According to BEEF-vdW on rev-vdW-DF2 geometries, an ordered monolayer of the alcohol C12H26O (R-OH → RO* + ½ H2, R = dodecyl) on bare Mo(110) (4.77 molecules per nm², 1 per cell) (remark: this kind of calculation missed its lab check; such changes were mostly too negative) has a change in work function after coating (Δφ) of -2.03 eV.